Calculated properties

Crystal; Symmetry; System; Method; Remark; Calculated gap between filled and empty levels [eV]
monoclinic In2Al3Sb2As3; Cm; substitutional tin impurity at the antimony site (next to 1 Al and 3 In), site fraction 1/6; DFT-LDA; doubtful: the moment doesn't fit the electron count, so bands are partly filled on this k-mesh; 0.000